DFT results

## YLuSi2O7 in C2
GGA-PBE results
me*: 0.50 m_0

## Bi2Sb4Te9, 2D slab, under an in-plane biaxial strain of +2%
GGA-PBE results
me*: 0.09 m_0

## Ba2BiTaO6 in Pmm2
GGA-PBE results
me*: 1.13 m_0

## InAl2P3 in Cmc2_1, #36, (001) plane strained biaxially by -2.25%
GLLB-SC results
remark: doubtful: the k-points may have missed a band edge, or a crossing of bands
me*: 0.40 m_0

## NaBiPb2O6 in P4mm, #99
r²SCAN results
me*: 0.29 m_0

## BaSrF2Cl2 in Imma, #74, -0.75% strain applied along the [001] axis
GGA-PBE results
me*: 0.59 m_0

## Cu2InAlSe4 in P-3m1, #164, +1.5% strain applied along the [11-20] axis
GLLB-SC results
me*: 0.16 m_0

## K3Cu3As2 in R-3m, #166
GGA-PBE results
me*: 0.42 m_0

## SnSi7C8 in Pm, #6, (001) plane strained biaxially by -1.5%
GFN1-xTB (tight binding) results
remark: doubtful
me*: 0.57 m_0

## BaSrIn2As2 in Pm, #6
GGA-PBEsol results
me*: 0.35 m_0

## SrPbSn2O6 in I-42m, #121
RPBE results
me*: 0.45 m_0

## BaPbTi2O6 in Pmm2, #25, using the BaPbZr2O6 cell parameters
PBE+U results
remark: doubtful
me*: 1.04 m_0

## ZrS2 in P6_3mc, #186
optB86b-vdW results
me*: 0.69 m_0

## Cs2LiIrC6N6 in Fm-3m, #225, +3.6% biaxial (001) strain at constant perpendicular cell length
mBJ results
remark: doubtful
me*: 2.22 m_0

## GeSi2O6 in C2, #5
r²SCAN results
me*: 0.53 m_0

## rutile-type CaBr2 in P42/mnm, at 2 GPa
r²SCAN results
me*: 0.75 m_0